Compound  Case  Theory  Stretched Ir-C bond length in the TS geometry (bond breaking) [Å]  Rigid-slab imaginary frequency at the first-order saddle point, given as a positive number [cm⁻¹]  Q_ads^TS (Bader, net) [e]  Zero-point vibrational energy correction to the forward reaction barrier [eV]
reaction Ir(acac)(CO)2* → Ir(acac)(CO)* + CO* on Ir(211)  acac: acetylacetonate  rev-vdW-DF2  2.34  156  -0.47  -0.01